Relaxed structures from a DFT study of interstitial O at the perfect screw dislocation in Ge (Fd-3m)

They can include metastable forms and reference structures, such as a clean host or a free molecule. Learned potentials proposed many of the starting structures, and made any amorphous part.

The defect in the dipole's cell (Ge576O), relaxed in r2SCAN:
577
Lattice="21.2816 -19.7002 2.0054 20.7081 19.7002 -2.014 0 0 16.0607" pbc="T T T"
Ge 30.173 10.251 -1.002
Ge 27.838 9.48 -0.771
Ge 13.87 6.899 -0.655
Ge 13.875 9.356 -0.713
Ge 25.522 6.196 -0.562
Ge 16.191 10.203 -0.574
Ge 23.176 10.287 -0.563
Ge 25.488 13.591 -0.604
Ge 18.555 6.137 -0.485
Ge 20.869 6.983 -0.476
Ge 20.859 9.443 -0.517
Ge 16.191 12.664 -0.534
Ge 23.168 12.748 -0.51
Ge 18.504 13.508 -0.463
Ge 18.587 3.679 -0.343
Ge 18.474 15.967 -0.323
Ge 20.78 16.823 -0.306
Ge 20.716 19.279 -0.052
Ge 14.189 -0.475 0.047
Ge 16.447 0.377 -0.036
Ge 40.811 0.406 0.007
Ge 5.838 0.472 0.085
Ge 30.054 0.573 0.266
Ge 25.763 -3.656 0.398
Ge 14.114 -2.939 0.371
Ge 5.715 2.921 0.373
Ge 36.072 3.622 0.4
Ge 28.087 -2.81 0.523
Ge 33.755 2.754 0.524
O 31.562 -3.345 0.554
Ge 8.048 3.671 0.628
Ge 11.826 -6.296 0.747
Ge 11.835 -3.876 0.667
Ge 8.047 6.151 0.731
Ge 30.473 -6.941 0.865
Ge 31.351 6.972 0.881
Ge 10.361 9.423 1.009
Ge 31.359 9.433 0.953
Ge 9.472 -6.987 1.085
Ge 10.36 6.955 1.09
Ge 28.996 6.284 1.222
Ge 32.823 -6.249 1.295
Ge 28.985 3.866 1.303
Ge 12.711 10.151 1.27
Ge 26.677 10.291 1.288
Ge 26.674 12.759 1.35
Ge 7.063 -2.775 1.44
Ge 12.753 2.797 1.404
Ge 15.053 6.102 1.403
Ge 17.365 9.399 1.45
Ge 24.35 9.473 1.426
Ge 22.042 6.168 1.538
Ge 17.373 6.94 1.496
Ge 24.357 7.013 1.457
Ge 19.681 10.244 1.49
Ge 19.671 12.702 1.538
Ge 15.025 13.477 1.469
Ge 21.984 13.547 1.524
Ge 4.749 -3.641 1.566
Ge 35.15 -2.919 1.626
Ge 26.707 2.924 1.584
Ge 15.072 3.641 1.55
Ge 32.878 -3.822 1.678
Ge 10.753 -0.568 1.672
Ge 19.76 2.857 1.7
Ge 22.066 3.708 1.674
Ge 21.95 16.004 1.669
Ge 34.969 -0.475 1.882
Ge 26.634 0.46 1.9
Ge 17.54 -0.456 2.032
Ge 24.376 -0.396 1.985
Ge 2.29 0.44 1.99
Ge 12.97 0.369 1.962
Ge 19.84 0.402 1.976
Ge 37.296 0.379 1.987
Ge 6.974 -0.34 2.116
Ge 20.041 -16.839 2.275
Ge 22.347 -15.983 2.297
Ge 22.236 -3.698 2.293
Ge 17.593 -2.912 2.273
Ge 24.541 -2.843 2.331
Ge 22.323 -13.524 2.432
Ge 19.955 -7.001 2.435
Ge 22.269 -6.155 2.443
Ge 15.285 -3.756 2.38
Ge 37.257 2.827 2.358
Ge 4.545 3.741 2.387
Ge 17.656 -12.766 2.476
Ge 24.638 -12.682 2.509
Ge 17.648 -10.305 2.527
Ge 24.639 -10.22 2.541
Ge 19.966 -9.461 2.481
Ge 15.3 -6.213 2.521
Ge 15.335 -13.609 2.569
Ge 26.967 -6.913 2.614
Ge 10.623 -2.893 2.612
Ge 12.985 -9.497 2.736
Ge 26.957 -9.373 2.682
Ge 12.988 -7.047 2.741
Ge 29.362 -3.645 2.673
Ge 32.546 3.636 2.663
Ge 29.309 -6.116 2.815
Ge 9.2 3.007 2.762
Ge 32.545 6.106 2.805
Ge 30.112 0.571 2.928
Ge 9.103 0.597 3.047
Ge 30.174 10.267 3.019
Ge 8.299 -6.13 3.164
Ge 30.199 2.986 3.213
Ge 11.55 6.113 3.171
Ge 34.011 -7.11 3.293
Ge 8.313 -3.655 3.283
Ge 11.552 3.642 3.314
Ge 27.842 7.026 3.29
Ge 13.877 9.372 3.325
Ge 27.843 9.484 3.276
Ge 13.88 6.913 3.377
Ge 16.196 10.208 3.444
Ge 23.172 10.279 3.449
Ge 25.484 13.579 3.398
Ge 18.547 6.129 3.527
Ge 25.522 6.203 3.462
Ge 20.863 6.976 3.534
Ge 20.855 9.435 3.494
Ge 16.191 12.668 3.485
Ge 23.166 12.739 3.502
Ge 36.299 -3.761 3.627
Ge 31.641 -2.933 3.561
Ge 3.545 -2.836 3.635
Ge 16.263 2.814 3.617
Ge 25.538 3.745 3.586
Ge 18.504 13.515 3.558
Ge 38.6 -2.914 3.718
Ge 23.234 2.894 3.704
Ge 18.575 3.669 3.667
Ge 18.481 15.975 3.702
Ge 20.783 16.827 3.717
Ge 27.969 -0.347 3.848
Ge 38.53 -0.454 3.94
Ge 3.379 -0.392 3.986
Ge 21.002 -0.422 4.014
Ge 16.307 0.369 3.984
Ge 23.284 0.44 3.98
Ge 33.967 0.371 4.031
Ge 40.833 0.402 3.992
Ge 20.696 19.282 3.99
Ge 13.988 -0.491 4.096
Ge 5.637 0.46 4.066
Ge 23.522 -16.807 4.276
Ge 18.863 -16.026 4.319
Ge 18.762 -3.733 4.296
Ge 21.068 -2.877 4.268
Ge 31.761 -0.576 4.345
Ge 18.789 -6.191 4.435
Ge 25.745 -3.639 4.404
Ge 14.108 -2.94 4.383
Ge 5.713 2.923 4.39
Ge 36.068 3.646 4.431
Ge 18.834 -13.566 4.461
Ge 25.809 -13.501 4.519
Ge 21.151 -12.72 4.45
Ge 21.143 -10.259 4.491
Ge 23.462 -9.416 4.532
Ge 16.474 -7.031 4.515
Ge 23.455 -6.953 4.477
Ge 28.066 -2.784 4.501
Ge 14.165 -12.79 4.626
Ge 16.479 -9.491 4.551
Ge 25.775 -6.106 4.571
Ge 11.776 -3.689 4.642
Ge 33.75 2.801 4.576
Ge 28.13 -12.686 4.694
Ge 14.164 -10.333 4.692
Ge 28.132 -10.228 4.707
Ge 11.78 -6.168 4.748
Ge 7.992 3.859 4.684
Ge 8.002 6.279 4.762
Ge 30.474 -6.989 4.896
Ge 31.356 6.949 4.882
Ge 30.463 -9.45 4.968
Ge 10.369 9.424 5.031
Ge 31.356 9.416 4.961
Ge 9.466 -6.967 5.112
Ge 10.358 6.964 5.102
Ge 29.041 6.15 5.241
Ge 32.832 -6.324 5.269
Ge 29.042 3.67 5.34
Ge 12.701 10.193 5.302
Ge 26.658 10.319 5.302
Ge 7.074 -2.816 5.421
Ge 15.056 6.077 5.422
Ge 24.344 9.474 5.442
Ge 26.657 12.774 5.37
Ge 32.847 -3.911 5.452
Ge 12.764 2.758 5.452
Ge 17.373 6.932 5.514
Ge 24.346 7.015 5.473
Ge 17.368 9.395 5.466
Ge 19.686 10.24 5.505
Ge 15.022 13.478 5.489
Ge 21.993 13.55 5.537
Ge 4.755 -3.661 5.566
Ge 35.12 -2.947 5.64
Ge 26.709 2.921 5.597
Ge 15.083 3.613 5.573
Ge 22.033 6.173 5.552
Ge 19.679 12.701 5.551
Ge 9.071 0.55 5.688
Ge 19.751 2.858 5.71
Ge 22.056 3.715 5.684
Ge 21.965 16.01 5.683
Ge 35.189 -0.48 5.941
Ge 26.828 0.471 5.874
Ge 17.532 -0.459 5.996
Ge 6.856 -0.388 5.98
Ge 24.509 -0.388 5.991
Ge 19.813 0.403 5.962
Ge 37.446 0.375 6.015
Ge 12.853 0.323 6.126
Ge 2.289 0.438 6.057
Ge 20.047 -16.844 6.285
Ge 22.353 -15.994 6.307
Ge 22.244 -3.689 6.311
Ge 17.578 -2.913 6.274
Ge 22.328 -13.534 6.445
Ge 15.276 -3.763 6.395
Ge 24.556 -2.836 6.355
Ge 37.278 2.819 6.364
Ge 4.542 3.741 6.399
Ge 17.659 -12.755 6.495
Ge 24.643 -12.69 6.523
Ge 17.651 -10.295 6.544
Ge 19.969 -9.454 6.499
Ge 19.96 -6.995 6.453
Ge 15.298 -6.22 6.527
Ge 22.276 -6.149 6.459
Ge 15.34 -13.594 6.597
Ge 24.634 -10.231 6.555
Ge 26.952 -6.948 6.621
Ge 9.202 2.873 6.63
Ge 12.978 -9.498 6.719
Ge 26.96 -9.415 6.69
Ge 12.977 -7.038 6.704
Ge 29.269 -3.66 6.659
Ge 32.508 3.639 6.712
Ge 29.277 -6.13 6.819
Ge 10.626 -3.022 6.776
Ge 32.524 6.113 6.83
Ge 31.727 -0.615 6.973
Ge 30.172 10.252 7.027
Ge 10.724 -0.613 7.061
Ge 8.278 -6.125 7.19
Ge 11.531 6.106 7.181
Ge 27.834 7.031 7.248
Ge 33.987 -7.052 7.334
Ge 8.275 -3.656 7.333
Ge 31.605 -3.021 7.305
Ge 11.513 3.632 7.299
Ge 13.879 9.348 7.322
Ge 27.838 9.481 7.256
Ge 30.193 2.885 7.372
Ge 13.872 6.892 7.38
Ge 25.489 13.592 7.428
Ge 18.556 6.136 7.547
Ge 25.521 6.197 7.466
Ge 20.86 9.442 7.514
Ge 16.193 10.201 7.458
Ge 23.177 10.287 7.467
Ge 16.192 12.662 7.497
Ge 23.169 12.749 7.522
Ge 36.295 -3.764 7.632
Ge 3.569 -2.84 7.642
Ge 16.284 2.82 7.646
Ge 25.531 3.741 7.599
Ge 20.87 6.982 7.555
Ge 18.506 13.506 7.57
Ge 38.594 -2.911 7.738
Ge 23.224 2.894 7.707
Ge 18.587 3.679 7.688
Ge 18.485 15.964 7.71
Ge 20.788 16.822 7.727
Ge 33.856 0.325 7.892
Ge 23.273 0.437 7.941
Ge 38.542 -0.457 8.008
Ge 3.52 -0.391 8.009
Ge 20.973 -0.421 8
Ge 27.841 -0.385 8.009
Ge 16.448 0.375 7.995
Ge 40.82 0.406 8.036
Ge 20.721 19.278 7.979
Ge 14.189 -0.476 8.078
Ge 5.838 0.472 8.115
Ge 23.516 -16.805 8.302
Ge 18.874 -16.022 8.33
Ge 18.743 -3.729 8.302
Ge 21.044 -2.876 8.27
Ge 30.054 0.56 8.303
Ge 18.778 -6.188 8.448
Ge 25.739 -3.663 8.424
Ge 14.113 -2.94 8.4
Ge 5.715 2.921 8.403
Ge 36.074 3.625 8.432
Ge 18.841 -13.564 8.473
Ge 25.811 -13.5 8.543
Ge 21.155 -12.721 8.461
Ge 21.143 -10.262 8.504
Ge 23.46 -9.42 8.546
Ge 16.463 -7.032 8.531
Ge 23.449 -6.961 8.492
Ge 14.148 -12.775 8.645
Ge 16.472 -9.491 8.567
Ge 25.768 -6.125 8.584
Ge 28.058 -2.814 8.56
Ge 33.759 2.76 8.558
Ge 14.145 -10.307 8.706
Ge 11.835 -3.877 8.697
Ge 8.048 3.671 8.659
Ge 28.124 -12.664 8.761
Ge 28.127 -10.21 8.753
Ge 11.826 -6.296 8.776
Ge 8.047 6.15 8.762
Ge 30.465 -6.97 8.9
Ge 31.35 6.972 8.909
Ge 30.465 -9.438 8.982
Ge 10.361 9.419 9.043
Ge 31.358 9.433 8.983
Ge 9.472 -6.987 9.115
Ge 10.361 6.952 9.123
Ge 28.994 6.285 9.243
Ge 32.78 -6.172 9.281
Ge 28.982 3.866 9.319
Ge 12.701 10.183 9.277
Ge 26.678 10.291 9.317
Ge 32.775 -3.689 9.393
Ge 12.754 2.797 9.436
Ge 15.055 6.099 9.435
Ge 26.675 12.759 9.381
Ge 7.064 -2.774 9.471
Ge 17.374 6.939 9.528
Ge 24.357 7.013 9.487
Ge 17.367 9.399 9.481
Ge 24.351 9.473 9.456
Ge 19.683 10.243 9.522
Ge 15.014 13.48 9.492
Ge 4.751 -3.64 9.598
Ge 35.111 -2.939 9.637
Ge 26.701 2.928 9.608
Ge 15.074 3.639 9.583
Ge 22.043 6.168 9.569
Ge 19.673 12.701 9.569
Ge 21.985 13.547 9.555
Ge 10.753 -0.568 9.703
Ge 19.761 2.856 9.731
Ge 22.066 3.708 9.704
Ge 21.952 16.004 9.703
Ge 35.006 -0.488 9.908
Ge 26.617 0.466 9.919
Ge 24.361 -0.393 10.009
Ge 2.294 0.44 10.021
Ge 12.971 0.368 9.993
Ge 19.84 0.402 10.007
Ge 37.318 0.376 10.017
Ge 17.54 -0.456 10.063
Ge 6.974 -0.339 10.146
Ge 20.042 -16.839 10.306
Ge 22.348 -15.983 10.328
Ge 22.204 -3.703 10.31
Ge 17.593 -2.913 10.303
Ge 24.495 -2.844 10.338
Ge 15.285 -3.756 10.41
Ge 37.259 2.825 10.387
Ge 4.545 3.742 10.417
Ge 22.322 -13.525 10.463
Ge 17.656 -12.766 10.506
Ge 24.637 -12.684 10.539
Ge 19.964 -9.463 10.511
Ge 19.95 -7.004 10.464
Ge 22.262 -6.159 10.471
Ge 15.336 -13.607 10.6
Ge 17.646 -10.305 10.557
Ge 24.634 -10.224 10.571
Ge 26.951 -6.92 10.642
Ge 15.3 -6.213 10.551
Ge 10.624 -2.893 10.643
Ge 26.951 -9.379 10.712
Ge 29.299 -3.648 10.696
Ge 32.543 3.641 10.692
Ge 12.985 -9.497 10.766
Ge 12.988 -7.047 10.771
Ge 29.289 -6.123 10.836
Ge 9.201 3.008 10.793
Ge 32.543 6.111 10.835
Ge 30.08 0.606 10.918
Ge 30.175 10.267 11.049
Ge 9.103 0.597 11.078
Ge 8.3 -6.13 11.195
Ge 30.188 3.01 11.24
Ge 11.55 6.114 11.203
Ge 33.985 -7.064 11.285
Ge 8.315 -3.655 11.315
Ge 11.553 3.643 11.345
Ge 27.843 7.023 11.317
Ge 13.87 9.391 11.338
Ge 27.844 9.483 11.305
Ge 31.615 -2.885 11.386
Ge 13.876 6.926 11.399
Ge 25.485 13.578 11.43
Ge 25.522 6.203 11.491
Ge 20.856 9.435 11.526
Ge 16.193 10.212 11.472
Ge 23.174 10.278 11.48
Ge 16.186 12.672 11.509
Ge 23.167 12.738 11.533
Ge 36.284 -3.761 11.639
Ge 16.265 2.814 11.649
Ge 25.538 3.746 11.615
Ge 18.549 6.129 11.559
Ge 20.864 6.975 11.566
Ge 18.5 13.516 11.584
Ge 38.591 -2.913 11.737
Ge 3.546 -2.836 11.667
Ge 23.234 2.895 11.734
Ge 18.576 3.669 11.699
Ge 18.471 15.976 11.727
Ge 20.776 16.828 11.746
Ge 27.947 -0.327 11.865
Ge 38.54 -0.454 11.972
Ge 3.38 -0.392 12.019
Ge 21.001 -0.422 12.045
Ge 16.309 0.368 12.017
Ge 23.283 0.44 12.011
Ge 33.985 0.383 12.027
Ge 40.84 0.403 12.025
Ge 20.696 19.282 12.024
Ge 13.989 -0.491 12.128
Ge 5.638 0.46 12.098
Ge 23.523 -16.807 12.307
Ge 18.864 -16.027 12.349
Ge 18.76 -3.733 12.329
Ge 21.065 -2.877 12.3
Ge 31.757 -0.527 12.266
Ge 25.666 -3.651 12.398
Ge 14.111 -2.94 12.415
Ge 5.713 2.924 12.421
Ge 18.834 -13.567 12.492
Ge 25.808 -13.501 12.55
Ge 21.15 -12.722 12.481
Ge 21.138 -10.262 12.521
Ge 16.474 -7.031 12.546
Ge 23.444 -6.96 12.506
Ge 18.788 -6.191 12.467
Ge 27.945 -2.772 12.465
Ge 36.069 3.648 12.46
Ge 16.479 -9.49 12.581
Ge 23.456 -9.42 12.562
Ge 25.76 -6.114 12.599
Ge 33.75 2.807 12.604
Ge 14.165 -12.788 12.656
Ge 28.129 -12.686 12.724
Ge 14.164 -10.332 12.723
Ge 28.129 -10.228 12.738
Ge 11.779 -3.689 12.673
Ge 7.993 3.861 12.715
Ge 11.781 -6.168 12.779
Ge 8.002 6.281 12.793
Ge 30.456 -6.983 12.918
Ge 31.356 6.953 12.913
Ge 30.458 -9.445 12.997
Ge 31.356 9.419 12.992
Ge 9.467 -6.967 13.142
Ge 10.357 6.97 13.132
Ge 10.366 9.432 13.059
Ge 32.814 -6.314 13.276
Ge 32.852 -3.898 13.292
Ge 29.041 6.156 13.273
Ge 12.699 10.205 13.319
Ge 26.66 10.315 13.333
Ge 29.039 3.679 13.375
Ge 15.053 6.086 13.446
Ge 26.658 12.771 13.401
Ge 7.074 -2.816 13.452
Ge 12.764 2.759 13.482
Ge 17.372 6.935 13.542
Ge 24.348 7.013 13.505
Ge 17.365 9.397 13.494
Ge 24.345 9.472 13.473
Ge 19.684 10.241 13.534
Ge 15.022 13.482 13.515
Ge 4.756 -3.662 13.599
Ge 35.112 -2.939 13.648
Ge 26.708 2.926 13.628
Ge 15.081 3.619 13.601
Ge 22.034 6.172 13.583
Ge 19.675 12.702 13.579
Ge 21.991 13.55 13.566
Ge 9.072 0.551 13.719
Ge 19.753 2.857 13.742
Ge 22.059 3.714 13.717
Ge 21.96 16.01 13.711
Ge 26.829 0.479 13.909
Ge 17.535 -0.459 14.029
Ge 35.182 -0.475 13.951
Ge 6.856 -0.388 14.011
Ge 24.511 -0.389 14.021
Ge 19.817 0.402 13.996
Ge 37.442 0.375 14.039
Ge 2.288 0.438 14.09
Ge 12.853 0.324 14.157
Ge 20.048 -16.844 14.316
Ge 22.354 -15.993 14.338
Ge 22.244 -3.688 14.346
Ge 17.584 -2.913 14.309
Ge 15.28 -3.762 14.429
Ge 24.556 -2.836 14.389
Ge 37.278 2.82 14.392
Ge 4.542 3.743 14.43
Ge 22.328 -13.534 14.476
Ge 17.659 -12.754 14.525
Ge 19.97 -9.453 14.53
Ge 19.96 -6.994 14.485
Ge 22.276 -6.148 14.492
Ge 29.094 -3.627 14.541
Ge 15.341 -13.592 14.627
Ge 24.642 -12.69 14.554
Ge 17.652 -10.294 14.575
Ge 24.633 -10.231 14.585
Ge 15.3 -6.219 14.558
Ge 12.979 -9.497 14.75
Ge 26.957 -9.414 14.72
Ge 12.978 -7.037 14.735
Ge 26.948 -6.948 14.652
Ge 9.202 2.875 14.66
Ge 32.505 3.642 14.743
Ge 29.262 -6.098 14.829
Ge 10.626 -3.021 14.807
Ge 31.39 -2.894 14.906
Ge 31.688 -0.505 14.868
Ge 32.524 6.116 14.861
Ge 10.725 -0.612 15.091
Ge 8.278 -6.126 15.221
Ge 11.53 6.109 15.209
Ge 11.512 3.635 15.328
Ge 27.836 7.029 15.284
Ge 33.987 -7.039 15.352
Ge 8.276 -3.657 15.363
Ge 30.189 2.9 15.411
Ge 25.535 3.739 15.635
Ge 36.275 -3.761 15.652
Ge 3.565 -2.84 15.671
Ge 16.282 2.823 15.674
Ge 23.228 2.892 15.74
Ge 38.579 -2.909 15.763
Ge 33.836 0.319 15.891
Ge 38.527 -0.455 16.039
Ge 3.52 -0.392 16.04
Ge 20.981 -0.422 16.034
Ge 27.846 -0.383 16.04
Ge 23.282 0.435 15.977
Ge 23.517 -16.804 16.333
Ge 18.753 -3.727 16.339
Ge 21.058 -2.876 16.312
Ge 18.874 -16.021 16.359
Ge 18.841 -13.563 16.503
Ge 21.155 -12.719 16.491
Ge 21.145 -10.261 16.535
Ge 23.454 -6.957 16.524
Ge 18.781 -6.187 16.481
Ge 25.812 -13.498 16.574
Ge 16.473 -9.489 16.598
Ge 23.463 -9.417 16.577
Ge 16.466 -7.03 16.563
Ge 25.775 -6.119 16.618
Ge 14.149 -12.774 16.676
Ge 14.146 -10.306 16.737
Ge 28.126 -12.66 16.791
Ge 28.131 -10.205 16.782
Ge 30.465 -9.415 17.005
